First-principles data

formula	symmetry	system	theory	result
BaPtN	P42/mmc	+4.5% shear strain between [100] and [001]	r2SCAN meta-GGA	mean distance to the nearest neighbour 2.227 Å; shortest distance from N to its first shell of neighbours 1.931 Å; longest distance from N to its first shell of neighbours 1.931 Å
orthorhombic Pb$_3$STe$_2$	Immm, orthorhombic	(010) biaxial strain, ε$_∥$ = +3%, ε$_⊥$ = 0	HSE06 hybrid DFT	mean distance to the nearest neighbour 3.146 Å; shortest distance from Pb to its first shell of neighbours 3.094 Å; longest distance from Pb to its first shell of neighbours 3.374 Å